Compound, Space group, Method, Result
BaYIn2, P4/mmm, r²SCAN, states at the Fermi level per eV per atom of its element (Ba 5d) 0.57; states at the Fermi level per eV per atom of its element (Y 4d) 0.78; states at the Fermi level per eV per atom of its element (In 5s) 0.066; states at the Fermi level per eV per atom of its element (In 5p) 0.43
Ba₂Au₄ZnGe₃, P4̄m2, r²SCAN, states at the Fermi level per eV per atom of its element (Ba 5d) 0.48; states at the Fermi level per eV per atom of its element (Au 5d) 0.12; states at the Fermi level per eV per atom of its element (Zn 3d) 0.005; states at the Fermi level per eV per atom of its element (Ge 4s) 0.048; states at the Fermi level per eV per atom of its element (Ge 4p) 0.56
TiNbZn₂, P4/mmm, r²SCAN, states at the Fermi level per eV per atom of its element (Ti 3d) 1.21; states at the Fermi level per eV per atom of its element (Nb 4d) 0.78; states at the Fermi level per eV per atom of its element (Zn 3d) 0.017
ScCrB4, Pbam, r²SCAN, states at the Fermi level per eV per atom of its element (Sc 3d) 0.085; states at the Fermi level per eV per atom of its element (Cr 3d) 0.11; states at the Fermi level per eV per atom of its element (B 2p) 0.012
Zr₂Rh₃Zn, P3̄m1, r²SCAN, states at the Fermi level per eV per atom of its element (Zr 4d) 0.64; states at the Fermi level per eV per atom of its element (Rh 4d) 0.64; states at the Fermi level per eV per atom of its element (Zn 3d) 0.006
Sr3Pt7B2, R-3m, r²SCAN, states at the Fermi level per eV per atom of its element (Sr 4d) 0.15; states at the Fermi level per eV per atom of its element (Pt 5d) 0.11; states at the Fermi level per eV per atom of its element (B 2p) 0.18
LaRu2RhGa4, R-3m, r²SCAN, states at the Fermi level per eV per atom of its element (La 5d) 1.08; states at the Fermi level per eV per atom of its element (La 4f) 0.092; states at the Fermi level per eV per atom of its element (Ru 4d) 1.24; states at the Fermi level per eV per atom of its element (Rh 4d) 0.50; states at the Fermi level per eV per atom of its element (Ga 4s) 0.031; states at the Fermi level per eV per atom of its element (Ga 4p) 0.26
Ba₂Pt₃ZnSn₄, P4̄m2, r²SCAN, states at the Fermi level per eV per atom of its element (Ba 5d) 0.50; states at the Fermi level per eV per atom of its element (Pt 5d) 0.26; states at the Fermi level per eV per atom of its element (Zn 3d) 0.011; states at the Fermi level per eV per atom of its element (Sn 5s) 0.039; states at the Fermi level per eV per atom of its element (Sn 5p) 0.51
Ba2Pd4Ge3Bi, P-4m2, r²SCAN, states at the Fermi level per eV per atom of its element (Ba 5d) 0.46; states at the Fermi level per eV per atom of its element (Pd 4d) 0.29; states at the Fermi level per eV per atom of its element (Ge 4s) 0.056; states at the Fermi level per eV per atom of its element (Ge 4p) 0.68; states at the Fermi level per eV per atom of its element (Bi 6s) 0.037; states at the Fermi level per eV per atom of its element (Bi 6p) 0.44
ScHfCu₂Sn₂, P3m1, r²SCAN, states at the Fermi level per eV per atom of its element (Sc 3d) 0.67; states at the Fermi level per eV per atom of its element (Hf 5d) 0.90; states at the Fermi level per eV per atom of its element (Cu 3d) 0.091; states at the Fermi level per eV per atom of its element (Sn 5s) 0.010; states at the Fermi level per eV per atom of its element (Sn 5p) 0.14
RbSr2F6, Fmmm, r²SCAN, states at the Fermi level per eV per atom of its element (Sr 4d) 0.006; states at the Fermi level per eV per atom of its element (F 2p) 0.37
yttrium monotelluride, P6₃/mmc, r2SCAN+rVV10, states at the Fermi level per eV per atom of its element (Y 4d) 0.68; states at the Fermi level per eV per atom of its element (Te 5s) 0.005; states at the Fermi level per eV per atom of its element (Te 5p) 0.044
Mn₈Sn₂B₃, Pmmn, r²SCAN, states at the Fermi level per eV per atom of its element (Mn 3d) 0.48; states at the Fermi level per eV per atom of its element (Sn 5s) 0.032; states at the Fermi level per eV per atom of its element (Sn 5p) 0.24; states at the Fermi level per eV per atom of its element (B 2p) 0.12
TaCrAlC, P6₃mc, r²SCAN, states at the Fermi level per eV per atom of its element (Ta 5d) 0.45; states at the Fermi level per eV per atom of its element (Cr 3d) 0.62; states at the Fermi level per eV per atom of its element (Al 3p) 0.12; states at the Fermi level per eV per atom of its element (C 2p) 0.078
Ba₃PtGa₃, C2/m, r²SCAN, states at the Fermi level per eV per atom of its element (Ba 5d) 0.38; states at the Fermi level per eV per atom of its element (Pt 5d) 0.20; states at the Fermi level per eV per atom of its element (Ga 4s) 0.020; states at the Fermi level per eV per atom of its element (Ga 4p) 0.51
TiVW, Imma, r²SCAN, states at the Fermi level per eV per atom of its element (Ti 3d) 2.01; states at the Fermi level per eV per atom of its element (V 3d) 1.41; states at the Fermi level per eV per atom of its element (W 5d) 0.43
Ba₂Cu₆P₅, I4/mmm, r²SCAN, states at the Fermi level per eV per atom of its element (Ba 5d) 0.25; states at the Fermi level per eV per atom of its element (Cu 3d) 0.25; states at the Fermi level per eV per atom of its element (P 3p) 0.67
SrMnN3, Cmcm, r²SCAN, states at the Fermi level per eV per atom of its element (Sr 4d) 0.071; states at the Fermi level per eV per atom of its element (Mn 3d) 0.60; states at the Fermi level per eV per atom of its element (N 2p) 0.19
Ti₂VPd₈, C2/m, r²SCAN, states at the Fermi level per eV per atom of its element (Ti 3d) 0.82; states at the Fermi level per eV per atom of its element (V 3d) 1.55; states at the Fermi level per eV per atom of its element (Pd 4d) 0.22
Sr2Ge3, Cmcm, r²SCAN, states at the Fermi level per eV per atom of its element (Sr 4d) 0.34; states at the Fermi level per eV per atom of its element (Ge 4s) 0.098; states at the Fermi level per eV per atom of its element (Ge 4p) 0.36
CaMnZr₂N₄, Cmcm, r²SCAN, states at the Fermi level per eV per atom of its element (Ca 3d) 0.044; states at the Fermi level per eV per atom of its element (Mn 3d) 0.35; states at the Fermi level per eV per atom of its element (Zr 4d) 0.10; states at the Fermi level per eV per atom of its element (N 2p) 0.083
La2Ir4SbAs3, P-4m2, r²SCAN, states at the Fermi level per eV per atom of its element (La 5d) 0.45; states at the Fermi level per eV per atom of its element (La 4f) 0.11; states at the Fermi level per eV per atom of its element (Ir 5d) 0.43; states at the Fermi level per eV per atom of its element (Sb 5s) 0.050; states at the Fermi level per eV per atom of its element (Sb 5p) 0.25; states at the Fermi level per eV per atom of its element (As 4s) 0.040
Y₇S₈, Fm3̄m, r²SCAN, states at the Fermi level per eV per atom of its element (Y 4d) 0.56; states at the Fermi level per eV per atom of its element (S 3p) 0.060
CuPtPSe₂, Cmc2₁, r²SCAN, states at the Fermi level per eV per atom of its element (Cu 3d) 0.038; states at the Fermi level per eV per atom of its element (Pt 5d) 0.10; states at the Fermi level per eV per atom of its element (P 3p) 0.042; states at the Fermi level per eV per atom of its element (Se 4p) 0.070